Computed values

At the r2SCAN+rVV10 level, the (331) surface of ZnPo (F-43m) (remark: may be polar) shows a γ_surf of 0.48 J m⁻².